Q: What does vdW-DF-C09 give for a two-dimensional (2D) nanosheet of GeSc2Se4 (+1.5% equibiaxial in-plane strain) (remark: doubtful)?
A: The VBM depth below vacuum is 5.0 eV.

Task: estimate the optB88-vdW result for a two-dimensional (2D) nanosheet of HfZrS4 (+3% in-plane uniaxial strain perpendicular to the shortest lattice vector).
Answer: VBM depth below vacuum 6.7 eV

Q: What does PW91 give for a two-dimensional (2D) nanosheet of SnBiSbTe4 (+3% equibiaxial in-plane strain)?
A: The VBM depth below vacuum is 5.3 eV.

Task: estimate the DFT (PBEsol) result for a two-dimensional (2D) nanosheet of AsSbSTe2.
Answer: VBM depth below vacuum 4.8 eV

Task: estimate the DFT (PBE) result for a two-dimensional (2D) nanosheet of SbBiSe2Te (remark: doubtful).
Answer: VBM depth below vacuum 5.0 eV

Task: estimate the DFT (PBEsol) result for a sheet of Y2Se3 (on the lattice of Bi2Se3).
Answer: VBM depth below vacuum 6.6 eV

Q: What does rSCAN give for a two-dimensional (2D) nanosheet of As2S3?
A: The VBM depth below vacuum is 6.1 eV.

Q: What does DFT (PBEsol) give for a two-dimensional (2D) nanosheet of SnO?
A: The VBM depth below vacuum is 5.4 eV.

Q: What does r2SCAN meta-GGA give for a two-dimensional (2D) nanosheet of WMoS4 (-2% in-plane uniaxial strain perpendicular to the shortest lattice vector)?
A: The VBM depth below vacuum is 6.0 eV.

Q: What does PBE+U give for a two-dimensional (2D) nanosheet of NiCl2?
A: The VBM depth below vacuum is 7.7 eV.

Q: What does DFT (PBE) give for a two-dimensional (2D) nanosheet of SnSb2Se2Te2 (uniaxial ε = +0.8% along the shortest lattice translation) (remark: doubtful)?
A: The VBM depth below vacuum is 4.6 eV.

Q: What does r2SCAN meta-GGA give for a two-dimensional (2D) nanosheet of SnPtS2Se2 (+1% in-plane uniaxial strain perpendicular to the shortest lattice vector) (remark: doubtful)?
A: The VBM depth below vacuum is 5.7 eV.

Q: What does DFT (PBE) give for a two-dimensional (2D) nanosheet of SnPtSe4 (+2.4% equibiaxial in-plane strain)?
A: The VBM depth below vacuum is 5.7 eV.

Q: What does r2SCAN meta-GGA give for a two-dimensional (2D) nanosheet of InS (+0.8% in-plane uniaxial strain perpendicular to the shortest lattice vector)?
A: The VBM depth below vacuum is 6.6 eV.

Task: estimate the DFT (PBE) result for a two-dimensional (2D) nanosheet of CrBr3 (+1% equibiaxial in-plane strain).
Answer: VBM depth below vacuum 6.3 eV

Q: What does PW91 give for a two-dimensional (2D) nanosheet of WTiMoS6 (ε_yy = +1%, other strain components zero, y in-plane and ⊥ shortest lattice vector)?
A: The VBM depth below vacuum is 6.2 eV.